Computed values

crystal & symmetry & functional & result & experimental value \\
\hline
tetragonal KPtZn & P4/nmm & r2SCAN & density 6.81 g/cm³; energy above competing phases 138 meV/atom; cohesive energy 2.95 eV/atom; states at Fermi level 0.24 per eV per atom & - \\
trigonal LiMgNTi2 & P3m1 & PBEsol & density 3.03 g/cm³; states at Fermi level 0.35 per eV per atom & - \\
trigonal HfNi2Te2 & P-3m1 & r2SCAN+rVV10 & density 8.49 g/cm³; energy above competing phases 95 meV/atom; cohesive energy 4.80 eV/atom; states at Fermi level 0.18 per eV per atom & - \\
orthorhombic H2ILiS & Pmma & r2SCAN+D4 & density 2.82 g/cm³; energy above competing phases 10 meV/atom & - \\
orthorhombic Be2CuSc & Cmcm & r2SCAN & density 4.11 g/cm³; cohesive energy 4.00 eV/atom; states at Fermi level 0.53 per eV per atom & - \\
tetragonal As2Cl8O3Te2 & I41/amd & r2SCAN+rVV10 & density 3.11 g/cm³; energy above competing phases 35 meV/atom; cohesive energy 2.95 eV/atom & - \\
CuAt & F-43m & r2SCAN+rVV10 & density 7.65 g/cm³; energy above competing phases 62 meV/atom & - \\
WMoSe4 & P-6m2 & r2SCAN+D4 & density 7.30 g/cm³; energy above competing phases 24 meV/atom & - \\
K2Sn2Si2O7 & P-3m1 & r2SCAN+rVV10 & density 4.03 g/cm³; energy above competing phases -51 meV/atom; cohesive energy 5.40 eV/atom & - \\
tetragonal Cl4Cs2Pd & P4/mmm & r2SCAN+rVV10 & density 3.39 g/cm³; energy above competing phases 8 meV/atom; cohesive energy 3.30 eV/atom & density = 3.39 g/cm³ (tetragonal) \\
orthorhombic LiSn & Pmma & r2SCAN & density 5.07 g/cm³; cohesive energy 2.73 eV/atom; states at Fermi level 0.261 per eV per atom & - \\
rhombohedral GaPd4Si3 & R3 & r2SCAN+rVV10 & density 8.57 g/cm³; energy above competing phases 133 meV/atom; cohesive energy 4.83 eV/atom; states at Fermi level 0.36 per eV per atom & - \\
rock-salt HLi & - & vdW-DF-cx & density 0.80 g/cm³; energy above competing phases -120 meV/atom & density = 0.775 g/cm³ (single crystal, 298 K, 7Li isotope) \\
rhombohedral Cs2INb3Sn5 & R-3m & r2SCAN & density 5.15 g/cm³; energy above competing phases 107 meV/atom; cohesive energy 3.87 eV/atom; states at Fermi level 0.41 per eV per atom & - \\
cubic IrLi3 & Fm-3m & r2SCAN & density 6.80 g/cm³; cohesive energy 2.89 eV/atom; states at Fermi level 0.162 per eV per atom & - \\
triclinic Al3F13In2K2 & P-1 & r2SCAN+rVV10 & density 3.80 g/cm³; energy above competing phases 15 meV/atom; cohesive energy 4.86 eV/atom & - \\
rhombohedral CsNb2O6Rb & R3m & r2SCAN & density 5.72 g/cm³; energy above competing phases 112 meV/atom; cohesive energy 5.75 eV/atom & - \\
trigonal Ba2Br2O & P-3m1 & optB86b-vdW & density 4.79 g/cm³; energy above competing phases 298 meV/atom & - \\
Si(CN2)2 & Pn-3m & r2SCAN+rVV10 & density 1.23 g/cm³; energy above competing phases 259 meV/atom; cohesive energy 5.84 eV/atom & - \\
tetragonal CoIn5Lu & P4/mmm & r2SCAN & density 8.92 g/cm³; energy above competing phases 2 meV/atom; cohesive energy 3.25 eV/atom; states at Fermi level 0.34 per eV per atom & - \\
hexagonal CaCuSi & P-6m2 & r2SCAN & density 3.64 g/cm³; energy above competing phases 14 meV/atom; cohesive energy 3.97 eV/atom; states at Fermi level 0.46 per eV per atom & - \\
trigonal La2O6U & P-3m1 & r2SCAN & density 7.82 g/cm³; energy above competing phases -65 meV/atom; cohesive energy 7.05 eV/atom & - \\
La2TeF4 & R-3m & r2SCAN & density 6.31 g/cm³; energy above competing phases -12 meV/atom; cohesive energy 5.85 eV/atom & - \\
rhombohedral B2Ca2MgO6 & R-3m & r2SCAN & density 3.18 g/cm³; cohesive energy 6.21 eV/atom & - \\
trigonal As2CoO6 & P-31m & r2SCAN+U & density 5.66 g/cm³; energy above competing phases -62 meV/atom & - \\
trigonal F6HfLi2 & P-31m & rev-vdW-DF2 & density 5.08 g/cm³; energy above competing phases -23 meV/atom & - \\
tetragonal GaPt2Ti & I4/mmm & r2SCAN & density 14.07 g/cm³; energy above competing phases 37 meV/atom; cohesive energy 5.58 eV/atom; states at Fermi level 0.36 per eV per atom & - \\
TlGeSbTe3 & P3m1 & r2SCAN+rVV10 & density 6.98 g/cm³; energy above competing phases 19 meV/atom; cohesive energy 2.95 eV/atom & - \\
tetragonal BaH2 & P4/nmm & r2SCAN+rVV10 & density 4.19 g/cm³; energy above competing phases 24 meV/atom; cohesive energy 2.94 eV/atom & BaH2 (Pnma): density = 4.21 g/cm³ (298 K) \\
hexagonal NPdSr & P63/mmc & r2SCAN & density 6.83 g/cm³; states at Fermi level 0.282 per eV per atom & - \\
orthorhombic GeS2 & Pnma & r2SCAN & density 3.14 g/cm³; energy above competing phases 37 meV/atom; cohesive energy 3.63 eV/atom & GeS2 (orthorhombic, Fdd2): density = 3.01 g/cm³ (298 K); GeS2 (phase not stated): cohesive energy = 3.63 eV per atom (heats of formation) \\
Th3Pt2AuAl3 & P-62m & r2SCAN & density 11.55 g/cm³; cohesive energy 5.79 eV/atom; states at Fermi level 0.608 per eV per atom & - \\